DFT results

At the transition-state theory on rev-vdW-DF2//r2SCAN+rVV10 level, MoO2Cl2 adsorbed on a full inhibitor layer of benzotriazole (bound by benzotriazole + OH* → C6H4N3* + H2O; 2.1 per nm²), less one molecule per cell, on amorphous SiO2 with 4.1 OH per 100 Å² of surface (simulation cell cross-section 1.45 nm²) (remark: not checked against measurements; a better pose may have been missed; one patch of a glass that a learned potential made; the reference layer relaxed to a lower form; the slab has a lower form; with estimated vibrations) shows an activation energy for molecular desorption from the Arrhenius equation at 400 °C of 0.60 eV, a log10 k_des (k_des in s⁻¹) for desorption of the intact molecule at 250 °C of 11.7 and a log10 k_des (k_des in s⁻¹) for desorption of the intact molecule at 400 °C of 13.0.